* bare Ru(0001), surface Ru atom (bonded to 9 Ru, and to O and C of the adsorbate; level with the adsorbate-free surface's top heavy atom; one of 2 alike) beside the adsorbed product of the step W(CO)5* → W(CO)4* + CO* (earlier: W(CO)6 dissociates at its bond to CO), coverage 0.99 per nm²: r2SCAN on r2SCAN+rVV10 geometries (remark: the product may have lower forms) Bader effective charge of ruthenium in the ground state 0.18 e, Bader charge of Ru with the core hole (hole charge included) -0.11 e